DFT results

With DFT (PBEsol), we obtain for Ca2ZnNBi (space group P21/m) a compression modulus of 51 GPa.